Crystal & Space group & Case & Theory & Result \\
\hline
CaIn3 & Pm-3m & - & DFT (r2SCAN) & density of states within about 0.2 eV of the Fermi level 0.416 states/eV per atom; mean Fermi velocity 10.14 10⁵ m/s; Drude plasma energy (mean over directions) 7.386 eV; resistivity times mean free path, ρλ (mean over directions) 10.32 10⁻¹⁶ Ω m² \\
HfTaW2C4 & Cmmm & on the lattice of HfTaNb2C4 & r2SCAN+SOC & density of states within about 0.2 eV of the Fermi level 0.367 states/eV per atom \\
Ba2Sr2In3GaAl4 & I4mm & - & hybrid DFT (HSE06) & theoretical band gap 0.00 eV \\
ScBiOS$_{2}$ & Ima2, #46 & - & DFT-PBEsol & lowest optical phonon at the zone centre (negative if imaginary) -63.88 cm⁻¹; mean electronic relative permittivity 11.62; long-wavelength refractive index (mean over directions) 3.409 \\
IGZO (InGaZnO$_{4}$) & R3m, #160 & uniaxial strain ε = -2% along [0001] & DFT-PBEsol & volume 11.6 Å³ per atom \\
Au$_{2}$Al & Cmmm, #65 & - & DFT (r2SCAN) & density 14.09 g/cm³; mean distance to the nearest neighbour 2.735 Å; lattice constant a 4.324 Å; lattice constant b 12.88 Å; lattice constant c 3.563 Å; mean distance from the Au site to its 12 nearest neighbours 2.889 Å \\
CaScB4 & P6/mmm & - & PET-OMat-S (machine-learned potential) & volume 11.1 Å³ per atom \\
InGaAlP$_{3}$ & C222$_{1}$, #20 & - & DFT-PBEsol & lowest optical phonon at the zone centre (negative if imaginary) 70.65 cm⁻¹; mean electronic relative permittivity 9.983; mean lattice thermal conductivity at 300 K 26.57 W/(m K); mean lattice thermal conductivity at 300 K with a single isotope of each element 26.80 W/(m K); long-wavelength refractive index (mean over directions) 3.160 \\
Ti$_{3}$Al$_{5}$ & Pmmm, #47 & - & DFT (r2SCAN) & lowest optical phonon at the zone centre (negative if imaginary) 190.3 cm⁻¹ \\
ordered PtSe$_{1.5}$Te$_{0.5}$ & P3m1, #156 & - & r2SCAN+D3(BJ) & lattice constant a 3.820 Å; lattice constant c 10.29 Å; density 9.635 g/cm³; mean distance to the nearest neighbour 2.559 Å \\
TiIrAuCu & Pmmm, #47 & constrained to the TiIrRhCu lattice & DFT (r2SCAN) & density of states within about 0.2 eV of the Fermi level 0.689 states/eV per atom; mean Fermi velocity 3.187 10⁵ m/s; Drude plasma energy (mean over directions) 4.136 eV; resistivity times mean free path, ρλ (mean over directions) 11.53 10⁻¹⁶ Ω m² \\
CaZnGa$_{4}$O$_{8}$ & F$\bar{4}$3m, #216 & - & DFT (r2SCAN) & formation energy -2.20 eV per atom \\
In$_{3}$Al$_{3}$P$_{2}$Sb$_{4}$ & P3m1, #156 & under an applied pressure of 6 GPa & HISS & theoretical smallest direct gap 0.653 eV \\
YGaO$_{2}$S & P4mm, #99 & - & DFT-PBEsol & theoretical band gap 1.93 eV \\
LiSnAs & P3m1, #156 & - & rev-vdW-DF2 & formation energy -0.33 eV per atom \\
Ti$_{3}$TeS$_{5}$ & Cm, #8 & - & r2SCAN+D3(BJ) & formation energy -1.31 eV per atom \\